First-principles data

crystal	space group	case	method	E_strain [meV atom⁻¹]	mean in-plane stress (negative in compression) [GPa]
InGaSeTe	Ima2	-2.4% biaxial strain in the (001) plane	r²SCAN	5.880	-1.326